Formula & System & Method & Remark & Result \\
\hline
clean W(110) & reaction HfCl4 → HfCl3* + Cl* at a full inhibitor layer of trimethylamine (bound by NMe3 → C3H8N* + ½ H2; 3.4 per nm²), less one molecule per cell,, 1.48 nm² cell, gas at 10 Pa & transition-state theory on rev-vdW-DF2//r2SCAN+rVV10 & not checked against measurements; the inhibitors move aside, over an unknown barrier; with estimated vibrations & log10 of the reverse rate constant in s⁻¹ (250 °C) 12.5; log10 of the forward rate per site in s⁻¹, ignoring the reverse reaction (250 °C) 4.1 \\
bare a-HfO$_{2}$ & reaction [C4H9S]* + MoO2Cl2 → Cl* + [C4H9S]MoO2Cl at a full inhibitor layer of butanethiol (bound by BuSH → C4H9S* + H*; 0.8 per nm²), 1.19 nm² cell, gas at 10 Pa & transition-state theory on HSE06-D3(BJ)//r2SCAN+rVV10 & not checked against measurements; an unconfirmed saddle; in the adsorbed product the ligand only bridges to the surface; one patch of a glass that a learned potential made; with estimated vibrations & log10 of the reverse rate constant in s⁻¹ (400 °C) 8.0 \\